First-principles data

Compound & Case & Method & Remark & Result \\
\hline
ligand-exchange intermediate for Sn(C$_2$H$_5$)Cl(g) + Zn(C$_2$H$_5$)$_2$(g) → Sn(C$_2$H$_5$)$_2$(g) + Zn(C$_2$H$_5$)Cl(g) & 2S+1 = 1, bonds present: old and new, off-path structure & r2SCAN-D4//ωB97X-D3(BJ) & not checked against measurements & enthalpy at 298 K with respect to the infinitely separated reactants -67.3 kJ mol⁻¹ \\
monoclinic ZrO$_2$ & Zn incorporated on the Zr sublattice ($\mathrm{Zn_{Zr}}$), charge -1, spin 1/2, about C1 symmetry, nucleus: Zr with 7 O at 2.06 to 2.28 Å, 2.13 Å from the atom with the most spin & HSE06 & this charge is never the stable one & C$_Q$(⁹¹Zr) 20.5 MHz; quadrupole asymmetry parameter 0.84; Voronoi spin population of the atom -0.009 electrons; net s-electron spin within the atom's projector augmented-wave sphere -0.002 electrons; p-orbital spin population in the atom's PAW sphere -0.001 electrons; integrated d spin density inside the atomic PAW sphere -0.008 electrons \\
gaseous Sb(iPr)Cl2 & name: dichloro(isopropyl)antimony & binary-encounter-Bethe (BEB) theory on G0W0 levels//ωB97X-D3(BJ) & not checked against measurements & total ionization cross section at an incident electron energy of 70 eV 20.3 Å²; total ionization cross section at an incident electron energy of 100 eV 19.3 Å²; total ionization cross section at an incident electron energy of 200 eV 14.7 Å²; total ionization cross section at an incident electron energy of 500 eV 8.38 Å²; total ionization cross section at an incident electron energy of 1000 eV 5.01 Å² \\
amorphous In-Zn-O with In:Zn = 1:1 & O atom (bonded to 1 In and 4 Zn; 3.49 Å from the defect) at interstitial H (charge -1; as H on metal; nearest metals Zn at 1.6 Å, Zn at 1.7 Å, In at 3.3 Å, Zn at 3.5 Å and In at 3.6 Å) & HSE06 on r2SCAN geometries & such values missed their lab check; a learned potential made the glass; usually not the lowest form at this charge & ¹⁷O C_Q -1.51 MHz \\